Simulation summary

In3Al3N4As2 (Cm), neutral indium vacancy (VIn) (site 1 of 3), calculated in a cell of 36 atoms by HSE06 → density of states N(E) averaged over approximately EF ± 0.4 eV 0.113 states/eV per atom